monoclinic ZrO<sub>2</sub> (P2<sub>1</sub>/c), H interstitial paired with a H interstitial, charge -1, spin 1/2, about C1 symmetry, nucleus: Zr with 7 O at 2.08 to 2.26 Å, 3.24 Å from the atom with the most spin | DD-PBE0 on HSE06 geometries (remark: this charge is never the stable one) | ∫(ρ↑ − ρ↓) dV over the atom's Voronoi cell: 0.134 electrons
gaseous HfEt(NMe2), name: (dimethylamido)(ethyl)hafnium | PBE0-D3(BJ)//ωB97X-D3(BJ) (remark: not checked against measurements; more diffuse functions might bind the anion more) | VDE of the anion: 0.29 eV
amorphous indium gallium oxide with an atomic In:Ga ratio of 1:1, O atom (bonded to 1 In and 2 Ga; 2.87 Å from the defect) at an O vacancy (charge 0; the missing O was bonded to 1 In and 3 Ga; nearest metals In at 1.5 Å, Ga at 1.6 Å, Ga at 2.7 Å, Ga at 2.7 Å and Ga at 3.1 Å) | r2SCAN meta-GGA (remark: not checked against measurements; a learned potential made the glass; includes a lasting rearrangement of the glass; with the core hole its sign may differ) | ΔE<sub>B</sub>(O 1s, initial state) with respect to the pristine-film O average: 0.32 eV | O 1s BE shift (initial state only, same atom, defective minus pristine): 0.01 eV
low quartz (SiO<sub>2</sub>), Pb replacing Si, charge +1, spin 1/2, about C1 symmetry, nucleus: O with 2 Si at 1.59 to 1.64 Å, 2.54 Å from the atom with the most spin | DD-PBE0 on HSE06 geometries (remark: HSE06, which gave the structure, may spread the hole too far) | a<sub>iso</sub>(¹⁷O): -9.76 MHz | A<sub>dip</sub>(¹⁷O) (A∥ = A<sub>iso</sub> + 2A_dip): -7.53 MHz | eQV_zz/h at the ¹⁷O nucleus: -5.17 MHz | ∫(ρ↑ − ρ↓) dV over the atom's Voronoi cell: 0.037 electrons
h-BN, Sc replacing B | r2SCAN+rVV10 with HSE06 band edges | maximum stable charge state, q<sub>max</sub>: 1 e | minimum stable charge q<sub>min</sub>: -1 e
a-In–Ga–Zn–O with cation ratio In:Ga:Zn = 1:1:2, Zn atom (neighbours O at 1.92, 1.93 and 2.04 Å; H at 1.70 Å; nearest metal Zn at 2.94 Å; 1.7 Å from the defect) at an O vacancy holding two H (charge 0; as two H on metals; the missing O was bonded to 2 In and 2 Zn; nearest metals Zn at 2.1 Å, Zn at 2.2 Å, In at 2.2 Å, In at 2.5 Å and Zn at 3.5 Å) | LAK ΔSCF on r2SCAN geometries (remark: not checked against measurements; a learned potential made the glass) | Zn 2p XPS binding energy shift vs. the mean over Zn atoms in the defect-free film: -0.20 eV
wurtzite-structure ZnO with 50% of its cation sites occupied by Mg, film orientation (0001), -2% biaxial strain, single quasi-random Zn<sub>24</sub>Mg<sub>24</sub>O<sub>48</sub> supercell, mono-domain | GGA-PBEsol (remark: the same calculation in r2SCAN+rVV10 missed its lab check) | effective thin-film piezoelectric coefficient d<sub>33</sub>,f (substrate-clamped, along the surface normal): 5.29 pm/V
monoclinic HfO2 (P21/c), N on O's site, on the O site with 3 Hf neighbours at a mean 2.08 Å, net spin 0 μB at charge +3 and 1 μB at charge +2, in a metastable form at charge +2 | HSE06 hybrid DFT (remark: one charge is never the lowest (negative U)) | charge-state transition level (3+/2+) referenced to the VBM: 1.46 eV | charge-state transition level (3+/2+) under the CBM: 4.26 eV
gas-phase oxidative addition Ru(acac)2(CO) + NH3 → RuH(acac)2(NH2)(CO), acac: acetylacetonate | transition-state theory with Eckart tunneling on ωB97M-V//ωB97X-D3(BJ) (remark: this method missed its lab check on rates; may be far slower at low pressure; the pair may be trapped as a complex) | common logarithm of the high-pressure limiting rate coefficient in cm³ molecule⁻¹ s⁻¹ at 100 °C: -42.1 | common logarithm of the high-pressure limiting rate coefficient in cm³ molecule⁻¹ s⁻¹ at 200 °C: -36.0 | common logarithm of the high-pressure limiting rate coefficient in cm³ molecule⁻¹ s⁻¹ at 300 °C: -32.0 | common logarithm of the high-pressure limiting rate coefficient in cm³ molecule⁻¹ s⁻¹ at 400 °C: -29.1
3-layer stack of GaSe in AbbA CaaC AbbA stacking, stacking notation starts at the bottom, capitals mark anions | r2SCAN+rVV10 (remark: not checked against measurements) | interlayer binding energy E<sub>b</sub> per interface: 14.96 meV/Å^2 | potential step ΔV (upper minus lower vacuum): 0.0 mV | out-of-plane 2D polarization (positive upward): 0.000 pC/m
C-for-Si substitution at the Si-terminated CoSi<sub>2</sub>(111)/Ta-terminated TaN(0001) (WC-type) CSL interface, substitutional at the Si site under greatest compression, 0.86 nm² per solute, 7:12 supercell matching, rotation 10.9°, in-plane strain in TaN of -2.2% and -2.2% | r2SCAN meta-GGA (remark: not checked against measurements; an idealized interface, with no sites tried inside the TaN) | solute binding energy relative to a substitutional site in bulk CoSi<sub>2</sub>, negative if bound: -1.67 eV
ordered Hf<sub>0.5</sub>Zr<sub>0.5</sub>O<sub>2</sub> (Pc), La replacing Hf paired with a H interstitial, atomically ordered alloy, global-minimum geometry for each charge state q | DD-r2SCAN (remark: not checked against measurements) | relaxation volume ΔV<sub>rel</sub> of the -2 charge state, Fermi energy at the valence band edge: 16.6 Å^3 | Ω<sub>rel</sub> for q = -2 with E<sub>F</sub> at the conduction-band minimum: 12.2 Å^3 | strain derivative of the defect formation energy, dE_f/dε, for biaxial tension in the (001) plane, q = -2, E<sub>F</sub> at the VBM: -225 meV/% | strain derivative of the defect formation energy under uniaxial tension along [100], charge state -2, Fermi level at the VBM: -35 meV/%
gaseous MoCp(allyl)(CO)2, name: (allyl)dicarbonyl(cyclopentadienyl)molybdenum | ωB97M-V without VV10//ωB97X-D3(BJ) | net dipole moment: 3.90 D
formation of Mo(NH)Cl<sub>4</sub>* and HCl* from Mo(HCl)(NH)Cl<sub>4</sub>* on the Mo/N-terminated (001) facet of β-phase Mo<sub>2</sub>N | rev-vdW-DF2 | molybdenum-chlorine distance in the activated complex (bond being broken): 2.97 Å | transition-state imaginary-mode wavenumber with immobile slab atoms, sign dropped: 56 cm^-1 | transition-state net Bader charge of the adsorbate: -1.48 e | ZPE(TS) − ZPE(reactant state): 0.02 eV
the first intermediate in the aqueous cleavage of the Si-N bond of Si(NH2)3-NHSi(OH)3 (a cluster model of silicon nitride) by H3PO4, 3 further explicit waters, etchant at 1 mol/L, associative path; at this point: adduct | ωB97M-V/SMD//B3LYP-D4 | Wiberg index of the scissile Si–N bond to the leaving group: 0.75 | IAO-derived charge of the silicon center: 1.74 e | intrinsic atomic orbital (IAO) charge of the departing nitrogen: -1.21 e | Si–O Wiberg index for the newly created bond: 0.62
fluorinated wurtzite ZnO(10-10), with 11.9 F per nm², surface O atom (bonded to 2 Zn, and to Mo of the adsorbate; 1.7 Å below the adsorbate-free surface's top heavy atom) beside reacted MoO2Cl2 (split into ClMoO2 (on F, O and Zn) and Cl (on Zn)), adsorbed at a surface density of 0.75 × 10¹⁴ per cm² | PBEsol ΔSCF on r2SCAN+rVV10 geometries (remark: its lab check passed, but had no case like this; the surface is metastable, as it has a lower form; other products may be lower) | O 1s XPS peak position on a binding-energy scale zeroed at the adsorbate-free surface's vacuum level and calibrated with one measured line: 537.92 eV | O 1s core-level shift with respect to the substrate line: 0.73 eV